formula; case; theory; remark; reacting Ru-C distance at the transition state [Å]; reacting Ru-Cu distance at the transition state [Å]; reacting C-Cu distance at the transition state [Å]
clean (111) surface of copper; "reaction Ru(tmm)(CO)3 → Ru(tmm)(CO)2* + CO* (Ru(tmm)(CO)3 = tricarbonyl(trimethylenemethane)ruthenium) at a full inhibitor layer of p-toluidine (bound by toluidine → C7H8N* + ½ H2; 4.0 per nm²), 1.48 nm² cell"; r2SCAN+rVV10; "a surface atom is drawn up, over an unknown barrier; an unconfirmed saddle; the inhibitors move aside, over an unknown barrier"; 2.54; 2.68; 2.12